We ran r²SCAN on normal spinel Mg2TiO4 (Fd-3m) (no spin) and found that its calculated least direct gap is 5.00 eV.
When GeSb6I2 (#164) is calculated with r2SCAN+rVV10, the net moment is 0.00 μB/atom.
We ran PBEsol on Hf2Ni9Ge (P4/mmm) and found that its energy of formation is -0.46 eV/atom.
We ran r²SCAN on Sc2Fe3Si3 (P4/nmm) and found that its volume is 14.9 Å³/atom.
When AlPO4 (phase not stated) is measured, the density is 2.56 g/cm³ (296 K). When aluminum orthophosphate (AlPO4) (#12) is calculated with r²SCAN, the density is 2.29 g/cm³, the energy above competing phases is 24 meV/atom and the cohesive energy is 5.89 eV/atom.
When Cr2Sn (P4/nmm) is calculated with r2SCAN+rVV10, the density is 7.03 g/cm³, the cohesive energy is 3.50 eV/atom and the states at Fermi level is 0.474 per eV per atom.
We ran r²SCAN on SnSi3 (#1) and found that its net moment is 0.00 μB/atom.
When SrAgNbO4 (#26) is calculated with r²SCAN, the density is 5.42 g/cm³, the energy above competing phases is 49 meV/atom and the cohesive energy is 5.71 eV/atom.
When Ba2RuNbO6 (Pm-3m) is calculated with r²SCAN, the energy of formation is -2.68 eV/atom.
We ran HSE06 on K3CoFe3O8 (P1) and found that its density is 3.06 g/cm³.
We ran r2SCAN+U on Ag2MoO5 (#88) and found that its density is 5.76 g/cm³ and its energy above competing phases is 37 meV/atom.
We ran r2SCAN+rVV10 on HfSe(P2Se6) (#1) and found that its volume is 27.5 Å³/atom.
When Ru2BeO (#156) is calculated with r²SCAN, the energy of formation is -1.34 eV/atom.
When MgSiO2(CO3) (#4) is calculated with r2SCAN+rVV10, the calculated least direct gap is 5.05 eV.
We ran r²SCAN on orthorhombic bismuth metasilicate (#36) and found that its density is 7.82 g/cm³, its energy above competing phases is 11 meV/atom and its cohesive energy is 4.91 eV/atom.
We ran HSE06 on Ca2RuO5 (#19) and found that its energy of formation is -1.94 eV/atom.
Measurements on MnMoO4 (monoclinic, C2/m) find a density of 4.05 g/cm³ (298 K). We ran r2SCAN+U on manganese(II) molybdate (MnMoO4) (#113) and found that its density is 5.48 g/cm³ and its states at Fermi level is 0.012 per eV per atom.
We ran r²SCAN on Fe3B5 (#11) and found that its energy of formation is -0.13 eV/atom.
We ran r²SCAN on Al4Si3 (#115) and found that its net moment is 0.00 μB/atom.
When Mg3BiAs2P (#194) is calculated with r2SCAN+rVV10, the energy of formation is -0.50 eV/atom.
We ran G0W0 with the Bethe-Salpeter equation (from r2SCAN) on ScGaAl2O6 (#8) and found that its energy of the lowest direct exciton by G0W0 and the Bethe-Salpeter equation is 6.20 eV and its calculated binding energy of the exciton that the optical gap counts is 0.62 eV.
When ScCoNiSn (#216) is calculated with PBEsol, the bulk modulus is 144 GPa.
We ran r2SCANh on AlVO3 (#161) and found that its energy of formation is -3.05 eV/atom.
We ran r²SCAN on BiRuO4 (P21) and found that its energy of formation is -1.19 eV/atom.